First-principles data

We ran PBE+D4 on the V_{Sb}× defect (site 4 of 6) in Ga5AlSb6 in P3m1 (36 atoms per supercell, pure elements as reference) (remark: doubtful: it includes the strain energy of another functional's geometry) and found that its E_f is 2.97 eV.